compound; space group; theory; formation energy [eV atom⁻¹]
ScPdAs; Pnma, No. 62; r2SCAN+rVV10; -1.23
ZnAl₂Se₄; Imma, No. 74; r2SCAN; -0.78
NiGa₂ZrN₄; Pmn2₁, No. 31; r2SCAN; -0.63
La₂WO₅(O₂); P2₁2₁2₁, No. 19; r2SCAN+rVV10; -2.92
YMo2N3; P63/mcm; r2SCAN; -0.83
Pb₂TiTcO₆; C2/m, No. 12; r2SCAN; -2.01
SrRu₂O₄; P4/mmm, No. 123; r2SCAN; -1.50
Al₁₀Si₁₅O₄₄; P1, No. 1; HSE06; -2.90